Simulation summary

Within r2SCAN+rVV10, CdSe in R3m, #160 is found to have an electron mass (in the ab plane) of 0.11 m_e and an electron mass (along c) of 0.10 m_e. As measured, CdSe (wurtzite, P63mc) has an electron mass of 0.13 m_e (in the basal plane, exciton Zeeman spectra) and an electron mass of 0.13 m_e (along c).
NaLi2CuBr4 in I-42m, #121 was studied in r2SCAN+rVV10, where its electron mass (in the ab plane) equals 0.37 m_e and its electron mass (along c) equals 0.36 m_e.
Cs(NH3)2NH2 in C2221 was studied in r2SCAN+rVV10, where its electron mass (along b) equals 0.41 m_e, its electron mass (along a) equals 0.50 m_e and its electron mass (along c) equals 0.52 m_e.
C16H12Mn3N2O16 in P-1 was studied in r2SCAN+rVV10, where its electron mass (along a) equals 1.6 m_e and its electron mass (at 18° from c) equals 29 m_e.
K3Pm3ZrS8 in R-3m, #166 was studied in r2SCAN+rVV10, where its electron mass (in the ab plane) equals 0.53 m_e and its electron mass (along c) equals 1.8 m_e.
Within DFT (r2SCAN), BaHfSi3O9 in P-6c2, #188 is found to have an electron mass (in the ab plane) of 0.85 m_e and an electron mass (along c) of 0.47 m_e.
Within DFT (r2SCAN), Mg3TeO6 in P2_1/c, #14 is found to have an electron mass (at 6° from the normal to the bc plane) of 0.43 m_e, an electron mass (at 6° from c) of 0.45 m_e and an electron mass (along b) of 0.49 m_e.
Within r2SCAN+U, LiY5Mo2O12 in Cm, #8 is found to have an electron mass (at 4° from a) of 8.6 m_e and an electron mass (along b) of 20 m_e.
Within r2SCAN+rVV10, LaSe2I2 in P-1 is found to have an electron mass (at 3° from b) of 2.0 m_e and an electron mass (at 5° from a) of 20 m_e.
Within r2SCAN+rVV10, C7H14N4OS in P-1, #2 is found to have an electron mass (at 18° from [11−1]) of 3.6 m_e, an electron mass (at 13° from [111]) of 8.0 m_e and an electron mass (at 17° from [1−10]) of 14 m_e.
Within DFT (r2SCAN), KMg2Cl5 in Cmcm, #63 is found to have an electron mass (along a) of 0.40 m_e, an electron mass (along c) of 0.44 m_e and an electron mass (along b) of 0.49 m_e.
Within r2SCAN+U, SmErCr2O8 in F222, #22 is found to have an electron mass (along a) of 2.2 m_e, an electron mass (along b) of 7.3 m_e and an electron mass (along c) of 7.5 m_e.
K2MgCrF6 in I4/mmm, #139 was studied in r2SCAN+U, where its electron mass (in the ab plane) equals 3.0 m_e.
Ba5Al2S8 in Cmce, #64 was studied in r2SCAN+rVV10, where its electron mass (along b) equals 0.76 m_e, its electron mass (along c) equals 1.0 m_e and its electron mass (along a) equals 1.3 m_e.
PbCdMnF6 in P-31c was studied in r2SCAN+U, where its electron mass (in the ab plane) equals 0.64 m_e and its electron mass (along c) equals 0.78 m_e.
PbNpO2(TeO3)2 in C2/m, #12 was studied in r2SCAN+rVV10, where its electron mass (along b) equals 1.5 m_e and its electron mass (at 4° from c) equals 37 m_e.